Computed values

O vacancy near the interface of amorphous SiO2 on rutile SnO2(101), 1.9 Å into the rutile SnO2 from interface 1, total charge +1, reaction: H in the O vacancy → the vacancy + H on a nearby anion | HISS (remark: one path at one site in one model; not checked against measurements) | energy difference between final and initial states, E_f − E_i: -0.11 eV
O vacancy near the interface of SiO2 on both polar faces of 4H-SiC, 5.2 Å into the amorphous SiO2 from interface 1, the Si face, (0001), of 4H-SiC against SiO2, total charge 0, reaction: Si-Si + NH3 → Si-NH2 + H-Si | RPBE (remark: one path at one site in one model; an end point may not be fully relaxed; the path dips below its start; the reactants have a lower arrangement; not checked against measurements) | energy difference between final and initial states, E_f − E_i: -0.93 eV
an As dangling bond (backed by two Ga and one As) near the interface of Al2O3 on As-terminated GaAs(001), 1.6 Å into the GaAs from interface 2, the lower As-terminated (001) face of GaAs against Al2O3, total charge 0, reaction: As-H + H2O → As-OH + H2 | RPBE (remark: one path at one site in one model; an end point may not be fully relaxed; the path dips below its start; not checked against measurements) | energy difference between final and initial states, E_f − E_i: 0.28 eV
V_O defect in the interface region of a-ZrO2 on a-Al2O3, 0.6 Å into the amorphous ZrO2 from interface 1, total charge +2, reaction: H in the O vacancy + H on a nearby anion → the vacancy + H2 | HISS (remark: one path at one site in one model; the vacancy has moved by the end; the reactants have a lower arrangement; the products have a lower arrangement; not checked against measurements) | energy difference between final and initial states, E_f − E_i: -1.06 eV